{"compound": "SrLa4Ge3", "space_group": "P-6c2", "method": "DFT (r2SCAN)", "ΔHf [eV/atom]": -0.79}
{"compound": "SnCo2Fe2Ti3", "space_group": "R-3m", "system": "double counting: fixed, kelvin: 600", "method": "PBEsol+DMFT at 600 K with a fixed double counting", "magnetic-ion PDOS normalized to the total DOS at the poorer DMFT gap edge (0 when the gap is absent or determined by a wide band) [%]": 0.0}
{"compound": "LiMnP", "space_group": "P4/nmm", "method": "DFT (r2SCAN)", "ρ [g/cc]": 3.14, "cohesive energy of the solid [eV/atom]": 3.50, "lab value": "density = 3.05 g/cm³ (LiMnP type, measured density)"}
{"compound": "Ni5SrGe3", "space_group": "Cmcm", "system": "without spin polarization", "method": "DFT (r2SCAN)", "ΔHf [eV/atom]": -0.43}
{"compound": "PbY", "space_group": "P4/mmm", "method": "DFT (r2SCAN)", "ΔHf [eV/atom]": -0.58}
{"compound": "HfCdN2", "space_group": "P3m1", "method": "DFT (r2SCAN)", "atomic volume [Å3/atom]": 13.6}
{"compound": "LaLuSc2O6", "space_group": "P21/m", "method": "DFT (r2SCAN)", "ρ [g/cc]": 6.55, "cohesive energy of the solid [eV/atom]": 7.14}
{"compound": "ilmenite NiTiO3", "space_group": "R-3", "method": "DFT (r2SCAN)", "shear modulus μ [GPa]": 91.5, "Young's modulus E [GPa]": 239}
{"compound": "ZnPt3Sc2", "space_group": "P4/nmm", "method": "DFT (r2SCAN)", "ΔHf [eV/atom]": -1.10}
{"compound": "VPdTe", "space_group": "I-4m2", "method": "DFT (r2SCAN)", "ΔHf [eV/atom]": -0.16}
{"compound": "NbVO4H", "space_group": "Cc", "method": "r²SCAN+rVV10", "atomic volume [Å3/atom]": 10.0}
{"compound": "AlBaBO4", "space_group": "P2_1/c", "method": "G0W0@r²SCAN (with r²SCAN's spin-orbit coupling added)", "theoretical smallest direct gap from G0W0 with spin-orbit coupling [eV]": 7.52, "theoretical difference between the direct and fundamental band gaps (G0W0+SOC) [eV]": 0.06}